DFT results

r2SCAN gives the (114) surface of Zr3Co4Ge4 (zirconium cobalt germanide) (Immm, orthorhombic) a vacuum work function of 4.26 eV. r2SCAN predicts that the (110) surface of Zr-Co-Ni compound Zr2CoNi (Fm-3m, cubic) has a vacuum work function of 3.80 eV. r2SCAN predicts that the (0001) surface of anti-CdI2-type Ti2O (P-3m1, trigonal) has a vacuum work function of 4.47 eV. r2SCAN predicts that the (0001) surface of Li-Mg-Pt-Al compound LiMgPt2Al2 (P-3m1, trigonal) has a vacuum work function of 3.20 eV. r2SCAN gives the (10-11) surface of Mg2RhZn3 (R-3m) a vacuum work function of 3.62 eV. r2SCAN predicts that the (111) surface of Rh-Cd-Ga compound Rh5CdGa4 (P4/mmm, tetragonal) has a vacuum work function of 4.67 eV. r2SCAN gives the (110) surface of Mo2C (Pbcn) a vacuum work function of 3.80 eV. In the lab, Mo2C (phase not stated) shows a work function of 4.74 eV. r2SCAN gives the (011) surface of Ca-Mg-Al compound CaMg11Al (C2/m, monoclinic) a vacuum work function of 3.64 eV. PBEsol predicts that the (112) surface of Nb-Cu compound Nb3Cu2 (I4/mmm, tetragonal) has a vacuum work function of 4.23 eV. r2SCAN predicts that the (21-1) surface of Mg-Ni compound Mg6Ni (P-1, triclinic) (non-spin-polarized) has a vacuum work function of 3.82 eV. r2SCAN gives the (130) surface of Ti8O9 (titanium oxide) (C2/m, monoclinic) a vacuum work function of 2.48 eV. r2SCAN predicts that the (001) surface of ZrAg2Si2 (zirconium silver silicide) (I4/mmm, tetragonal) has a vacuum work function of 3.72 eV. r2SCAN gives the (110) surface of Hf-Ir-Cu compound HfIrCu (Cmcm, orthorhombic) a vacuum work function of 4.20 eV. r²SCAN+rVV10 gives the (210) surface of Zr3Ge (zirconium germanide) (P4_2/n, tetragonal) a vacuum work function of 3.48 eV. r2SCAN gives the (123) surface of Sr-Mg-In compound Sr3Mg2In9 (Immm, orthorhombic) a vacuum work function of 3.72 eV. r²SCAN+rVV10 predicts that the (221) surface of L12 TiAl3 (Pm-3m) has a vacuum work function of 4.29 eV. r2SCAN gives the (001) surface of Zr6CN2 (P4_2/mnm, tetragonal) a vacuum work function of 3.01 eV. r²SCAN+rVV10 gives the (11-20) surface of hcp Sc (P63/mmc) a vacuum work function of 3.25 eV. In the lab, Sc (hcp, P63/mmc) shows a work function of 3.5 eV. r2SCAN gives the (211) surface of Th-Bi compound ThBi (Pm-3m, cubic) a vacuum work function of 3.64 eV. r2SCAN gives the (100) surface of ThFeIr2 (P4/mmm) a vacuum work function of 2.61 eV. r²SCAN+rVV10 gives the (103) surface of La4Zn2O (lanthanum zinc oxide) (I4/mmm, tetragonal) a vacuum work function of 2.56 eV. RPBE predicts that the (211) surface of Au-In compound AuIn (Pnma, orthorhombic) has a vacuum work function of 4.15 eV. PBEsol gives the (110) surface of Ta3Ga2N (P4132) a vacuum work function of 4.26 eV. r2SCAN gives the (101) surface of Ni-Cu-Zn compound NiCuZn2 (P4/mmm, tetragonal) (non-spin-polarized) a vacuum work function of 4.52 eV.